With r2SCAN+SOC, we obtain for CsCl-type GaRh a density of states within about 0.2 eV of the Fermi energy of 0.393 states/eV per atom.

With DFT-PBEsol, we obtain for Cu2TaAg in P-6m2 a density of states within about 0.2 eV of the Fermi energy of 0.537 states/eV per atom, an average Fermi velocity of 5.318 10⁵ m/s, a Voigt–Reuss–Hill shear modulus of 41.51 GPa, an aggregate Young's modulus Y (VRH) of 114.0 GPa, a c11 of 210.3 GPa and a c12 of 150.3 GPa.

Calculations on SnCuNb4 in I422 with DFT-r2SCAN yield a density of states within about 0.2 eV of the Fermi energy of 0.747 states/eV per atom.

With DFT-HSE06, we obtain for WAlO4 in Cmmm (+1% biaxial strain in the (001) plane) a density of states within about 0.2 eV of the Fermi energy of 0.056 states/eV per atom, an energy difference ΔE with respect to the unstrained lattice of 3.266 meV atom⁻¹ and an average of the two in-plane principal stresses (tension taken as positive) of 5.273 GPa.